{"compound": "Be2PdSc", "space_group": "No. 225", "method": "DFT-r2SCAN", "K0 [GPa]": 130}
{"compound": "thorium sesquiselenide", "space_group": "No. 62", "method": "DFT-r2SCAN", "K0 [GPa]": 80}